formula  case  functional  remark  nearest-neighbor distance of Pt [Å]
Pt interstitial in a-HfO2  q = +3, ensemble mean over amorphous models, lowest-energy site in each  r²SCAN  this method missed its lab check; a learned potential made the glass  1.97